First-principles data

- substitutional Cl on the Co site at the coincidence-site interface of Si-terminated CoSi2(111) and elemental Ti(0001), one solute atom per 0.86 nm², matched at 7:12 surface cells, rotated by 10.9°, Ti strained by -2.2% and -2.2%: DFT (PBEsol) (remark: not checked against measurements; an idealized interface, with no sites tried inside the Ti; the partner has distorted; a lower, rearranged form isn't counted; may depend strongly on the coverage; the interface was relaxed in a higher electronic state) segregation energy at the most stable site, relative to a substitutional site in bulk CoSi2 (negative = favorable segregation) -0.64 eV
- Zr_Si at the CoSi2(111) (Si-terminated)/TaN(0001) (WC-type, Ta-terminated) coincidence interface, one solute atom per 0.86 nm², matched at 7:12 surface cells, rotated by 10.9°, TaN strained by -2.2% and -2.2%: DFT (r2SCAN) (remark: not checked against measurements; an idealized interface, with no sites tried inside the TaN) segregation energy at the most stable site, relative to a substitutional site in bulk CoSi2 (negative = favorable segregation) -1.30 eV
- Ni_Co substitution at the CSL Σ5 (310)[001] symmetric tilt boundary in CaF2-structured CoSi2, one solute atom per 0.89 nm²: DFT (r2SCAN) (remark: not checked against measurements) segregation energy at the most stable site, relative to a substitutional site in bulk CoSi2 (negative = favorable segregation) -0.13 eV
- substitutional Al at a Si site of the coincidence interface joining Si-terminated CoSi2(111) to two graphene layers, one solute atom per 1.10 nm², matched at 3:7 surface cells, rotated by 10.9°, graphene strained by 0.1% and 0.1%: RPBE+D4 (remark: not checked against measurements; an idealized interface, with no sites tried inside the graphene) segregation energy at the most stable site, relative to a substitutional site in bulk CoSi2 (negative = favorable segregation) -0.07 eV
- C on a Si site at the Si-terminated CoSi2(111)/N-terminated wurtzite AlN(000-1) coincidence interface, one solute atom per 1.10 nm², matched at 9:13 surface cells, rotated by 13.9°, AlN strained by 0.7% and 0.7%: DFT (r2SCAN) (remark: not checked against measurements; an idealized interface, with no sites tried inside the AlN; may depend strongly on the coverage) segregation energy at the most stable site, relative to a substitutional site in bulk CoSi2 (negative = favorable segregation) -0.96 eV